At the scalar-relativistic r²SCAN level, an isolated pair of neutral In and Pt atoms (lowest electronic state found, positive if the Pt end is positive) shows a μ(R = 1.5 Å) of -0.94 D, a μ(R = 1.6 Å) of -1.07 D, a μ(R = 1.8 Å) of -1.23 D, a μ(R = 2 Å) of -1.34 D and a μ(R = 2.2 Å) of -1.35 D.